DFT results

crystal; symmetry; functional; average DOS within approximately ±0.2 eV of the Fermi level [states/eV per atom]
TaNbCo2; P21/m; DFT (PBEsol); 0.612
CoHfC2; P4/nmm; revTPSS; 0.444